DFT results

With PBEsol, we obtain for the band of the Si-Cl stretch of Cl bonded to Si (mixed with the motion of the slab's own bonds; one mode per cell) at the reacting site after the step Si-H* + HfCl4 → Si-Cl* + HfHCl3 on H–Si(100)(2×1) with one Si–H bond per dimer atom (1.2 nm² supercell) (remark: not checked against measurements; the product may have lower forms) an infrared intensity (per cell, field normal to the surface) of 24 km/mol.
With r²SCAN+rVV10, we obtain for the band of the bend of CH bonded to two C (mixed with the C-C stretch of CH bonded to two C; the 2nd highest in wavenumber of 6 such; one mode per cell) at the reacting site after the step O-H* + SiPh(OMe)3 → O-SiPh(OMe)2* + MeOH on a-SiO2 with 4.1 surface OH sites per nm² (1.5 nm² supercell) (remark: not checked against measurements; one small patch, and a learned potential made the glass; the product may have lower forms) an infrared intensity (per cell, field normal to the surface) of 1.5 km/mol.
With PBEsol, we obtain for the band of the rock of CH3 bonded to N (the 4th highest in wavenumber of 4 such; one mode per cell) at the reacting site after the step N-H* + SiMe3(NMe2) → N-SiMe2(NMe2)* + CH4 on (0001)-oriented β-Si3N4 with 6.0 NH2 and 6.0 NH surface species per nm² (1.5 nm² supercell) (remark: not checked against measurements; the product may have lower forms; rough, from few k-points) an infrared intensity (per cell, summed over both in-plane directions) of 0.9 km/mol.